Computed values

When CoNiSnSi [P4mm, #99] is calculated with PET-OMat-S (machine-learned potential), the lowest optical phonon at the zone centre (negative if imaginary) is 113.0 cm⁻¹.
We ran DFT (PBEsol) on TiBi [P63/mmc, #194] and found that its lowest optical phonon at the zone centre (negative if imaginary) is 102.5 cm⁻¹.
When BaSrGe2O6 [P4/mmm, #123] is calculated with rigid-ion Morse (force field), the lowest optical phonon at the zone centre (negative if imaginary) is 134.2 cm⁻¹.
When L12 TaIr3 [Pm-3m] is calculated with DFT (LDA), the lowest optical phonon at the zone centre (negative if imaginary) is 134.1 cm⁻¹.
We ran DFT (PBE) on PdNi3 [Cmmm, #65] and found that its lowest optical phonon at the zone centre (negative if imaginary) is 106.5 cm⁻¹.
When NbP [I41md, #109] ((001)-plane biaxial strain: +1%) is calculated with DFT (PBE), the lowest optical phonon at the zone centre (negative if imaginary) is 173.9 cm⁻¹.
When Lu3GaO6 [R3, #146] is calculated with DFT (PBE), the lowest optical phonon at the zone centre (negative if imaginary) is 110.2 cm⁻¹.
We ran DFT (PBEsol) on ZrNF [F-43m, #216] (uniaxial strain ε = +0.5% along [001]) and found that its lowest optical phonon at the zone centre (negative if imaginary) is 255.2 cm⁻¹ and its mean electronic relative permittivity is 6.838.